Computed values

compound & system & theory & remark & surface-normal component of the infrared intensity per cell [km/mol] \\
\hline
α-cristobalite SiO2(101) with 4.9 single silanols per nm² & band of the Si-O stretch of OH bonded to Hf and Si (mixed with the torsion of OH bonded to Si; 2 modes per cell) at the reacting site before the step Hf-O-H* + AlMe3 → Hf-O-AlMe2* + CH4 (earlier: HfCl4 binds at O-H and loses Cl as HCl, then H2O replaces the grafted group's Cl with OH, releasing HCl (three times)), 1.6 nm² cell & rev-vdW-DF2 & not checked against measurements & 26 \\